When LaPdAgSi2 in I-4m2, #119 is calculated with r²SCAN, the theoretical E_gap is 0.00 eV.
We ran r²SCAN on V2Fe3Zn in P4/mmm, #123 and found that its d ln M/d ln V is 1.94 and its hydrostatic bulk modulus is 132 GPa.